DFT results

* tetragonal Ca2LaAuF8 (space group I4/mmm): r²SCAN net magnetic moment 0.00 μB/atom
* orthorhombic Ti2Zn3Al3 (space group Pmmm): linear response in PBEsol electron-phonon coupling λ 0.16
* Ta2Mo2C3 (space group C2/m): r²SCAN volume 11.9 Å³/atom
* Mg2HgS3 (space group Fdd2): r2SCAN+rVV10 density 4.08 g/cm³, energy above competing phases 56 meV/atom, cohesive energy 3.42 eV/atom
* orthorhombic ordered Ta0.5Nb0.5CuAl(011) slab (space group Amm2): r²SCAN surface energy 2.47 J/m2
* cubic Nb4Co2N (space group Fd-3m): r²SCAN ratio of the second-greatest to the greatest of the three principal plasma energies 1, share of sunlight that a flat surface absorbs 41 %, transmittance of daylight through a film 200 nm thick 0.00 %, plasmonic quality −ε1/ε2 at 555 nm 0.00, reflectance at 555 nm 53 %, contrast of the reflectance between polarisations at 555 nm 0 points
* cubic Ca3Al (space group Pm-3m): r²SCAN density 1.92 g/cm³, energy above competing phases 120 meV/atom, cohesive energy 2.51 eV/atom, states at Fermi level 0.95 per eV per atom; vs measured: Ca3Al (amorphous): density = 1.8 g/cm³
* rhombohedral CaMo6S8 (space group R-3): r2SCAN+rVV10 highest plasma frequency 1.71 eV, ratio of the highest to the middle plasma frequency 1.1